Calculated properties

Ba$_{7}$Se$_{5}$S (Cmcm, no. 63); r2SCAN+rVV10; shortest Ba–Se bond length 3.18 Å; shortest Ba–S bond length 3.29 Å
MgHf2Pt3 (Imma); r2SCAN; shortest Hf–Pt bond length 2.75 Å; shortest Mg–Pt bond length 2.96 Å
Mn$_{4}$SiO$_{7}$ (P6$_{3}$, no. 173); r2SCAN+U; shortest Si–O bond length 1.63 Å; shortest Mn–O bond length 1.92 Å
CuHgPaTe$_{3}$ (P2$_{1}$/m, no. 11); r2SCAN+rVV10; shortest Cu–Te bond length 2.61 Å; shortest Pa–Te bond length 2.91 Å; shortest Hg–Te bond length 3.51 Å
Sr$_{2}$Pt$_{3}$Ge$_{5}$ (Ibam, no. 72); r2SCAN; shortest Pt–Ge bond length 2.50 Å; shortest Sr–Ge bond length 3.13 Å
TaNi$_{6}$Zn$_{5}$ (Cmmm, no. 65); r2SCAN; shortest Ni–Zn bond length 2.48 Å; shortest Ta–Ni bond length 2.53 Å
CsBiHg2Br8 (P-1); r2SCAN+rVV10; shortest Hg–Br bond length 2.55 Å; shortest Bi–Br bond length 2.84 Å; shortest Cs–Br bond length 3.60 Å
Rh$_{5}$Zn$_{2}$Al (I4/mmm, no. 139); r2SCAN; shortest Rh–Zn bond length 2.62 Å; shortest Rh–Al bond length 2.64 Å; d$_{NN}$(Rh–Rh) 2.64 Å
TiPd$_{3}$Cu (Cmcm, no. 63); r2SCAN; shortest Ti–Pd bond length 2.59 Å; shortest Pd–Cu bond length 2.62 Å
KTl(SeH)$_{2}$ (I4/m, no. 87); r2SCAN; shortest H–Se bond length 1.48 Å; shortest Tl–Se bond length 3.28 Å; shortest K–Se bond length 3.38 Å
TiNiPdPt (I$\bar{4}$m2, no. 119); r2SCAN; shortest Ni–Pd bond length 2.66 Å; shortest Ti–Pt bond length 2.66 Å
dizinc pyrophosphate (Zn$_{2}$P$_{2}$O$_{7}$) (C2, no. 5); r2SCAN; shortest P–O bond length 1.50 Å; shortest Zn–O bond length 1.88 Å
LaPt$_{2}$Al (Pnma, no. 62); r2SCAN; shortest Pt–Al bond length 2.49 Å; shortest La–Pt bond length 3.06 Å
CaZnAl (Imm2, no. 44); r2SCAN; shortest Zn–Al bond length 2.63 Å; shortest Ca–Al bond length 3.12 Å; shortest Ca–Zn bond length 3.15 Å
CePaSi$_{2}$O$_{8}$ (I$\bar{4}$m2, no. 119); r2SCAN; shortest Si–O bond length 1.63 Å; shortest Pa–O bond length 2.29 Å; shortest Ce–O bond length 2.35 Å
Pd$_{5}$Ag$_{4}$Au (P4/mmm, no. 123); r2SCAN; d$_{NN}$(Ag–Ag) 2.82 Å; d$_{NN}$(Au–Au) 2.82 Å; d$_{NN}$(Pd–Pd) 2.82 Å
Cs2VBr2Cl4 (I4/mmm); r2SCAN+U+rVV10; shortest V–Cl bond length 2.31 Å; shortest V–Br bond length 2.51 Å; shortest Cs–Cl bond length 3.63 Å
V$_{3}$FeRu$_{2}$ (P4/mmm, no. 123); r2SCAN; shortest V–Fe bond length 2.52 Å; shortest V–Ru bond length 2.57 Å
Ca$_{2}$Pd$_{4}$SnGe$_{3}$ (P$\bar{4}$m2, no. 115); r2SCAN; shortest Pd–Ge bond length 2.45 Å; shortest Pd–Sn bond length 2.65 Å; shortest Ca–Pd bond length 3.26 Å
Ba$_{2}$Au$_{2}$Al$_{6}$Ge$_{3}$ (I4mm, no. 107); r2SCAN; shortest Au–Al bond length 2.58 Å; shortest Al–Ge bond length 2.59 Å; shortest Ba–Ge bond length 3.34 Å
Y$_{3}$Ni$_{2}$In$_{3}$ (P$\bar{6}$2m, no. 189); r2SCAN; shortest Y–Ni bond length 2.89 Å; shortest Ni–In bond length 2.91 Å
BaSiN2 (Pnma); r2SCAN; shortest Si–N bond length 1.73 Å; shortest Ba–N bond length 2.73 Å
Mn$_{2}$FePd$_{8}$ (C2/m, no. 12); r2SCAN; shortest Mn–Pd bond length 2.66 Å; shortest Fe–Pd bond length 2.67 Å; d$_{NN}$(Pd–Pd) 2.71 Å
TbGaTeO$_{6}$ (P312, no. 149); r2SCAN; shortest Te–O bond length 1.93 Å; shortest Ga–O bond length 1.98 Å; shortest Tb–O bond length 2.31 Å
VRhSb (F$\bar{4}$3m, no. 216); r2SCAN; shortest Rh–Sb bond length 2.63 Å; shortest V–Rh bond length 2.63 Å
Eu2BN2I (P21/m); r2SCAN; shortest B–N bond length 1.34 Å; shortest Eu–N bond length 2.44 Å; shortest Eu–I bond length 3.41 Å
Ca2HgAsP (Cmc21); r2SCAN; shortest Hg–P bond length 2.59 Å; shortest Hg–As bond length 2.78 Å; shortest Ca–P bond length 2.86 Å
Sr2Ag2US6 (C2/m); r2SCAN+rVV10; shortest Ag–S bond length 2.46 Å; shortest U–S bond length 2.56 Å; shortest Sr–S bond length 2.95 Å
In$_{6}$Ga$_{7}$ (R$\bar{3}$m, no. 166); r2SCAN; d$_{NN}$(Ga–Ga) 2.82 Å; d$_{NN}$(In–In) 3.08 Å; shortest In–Ga bond length 3.09 Å
LaCu$_{2}$ZnGa (I$\bar{4}$m2, no. 119); r2SCAN; d$_{NN}$(Cu–Cu) 2.47 Å; shortest Cu–Ga bond length 2.49 Å; shortest Cu–Zn bond length 2.49 Å; shortest La–Cu bond length 3.23 Å
VCoRhGa (F$\bar{4}$3m, no. 216); r2SCAN; shortest Co–Ga bond length 2.56 Å; shortest V–Co bond length 2.56 Å; shortest V–Rh bond length 2.56 Å
C$_{13}$H$_{14}$Cl$_{2}$N$_{2}$Zn (P2$_{1}$/m, no. 11); r2SCAN+rVV10; shortest H–C bond length 1.08 Å; shortest N–C bond length 1.34 Å; d$_{NN}$(C–C) 1.38 Å; shortest N–Zn bond length 2.03 Å; shortest Zn–Cl bond length 2.24 Å